Y₂MgZrO₆ in P2₁/c, hole transport
functional: HSE06 + spin-orbit coupling
thermoelectric power at 300 K and a carrier density of 1e+18 cm⁻³: 641 uV/K
thermoelectric power at 300 K and a carrier density of 1e+19 cm⁻³: 444 uV/K
thermoelectric power at 300 K and a carrier density of 1e+20 cm⁻³: 254 uV/K
thermoelectric power at 300 K and a carrier density of 1e+21 cm⁻³: 105 uV/K

K₅AuO₂Te in P4/mmm
functional: r2SCAN+rVV10
maximum phonon frequency: 611 cm^-1
highest longitudinal-optic mode frequency at the Brillouin zone centre: 605 cm^-1
⟨ωph⟩: 160 cm^-1
Debye temperature θD from the average phonon frequency: 308 K
width of the largest phonon bandgap: 227 cm^-1
zero-point energy (ZPE): 29.8 meV per atom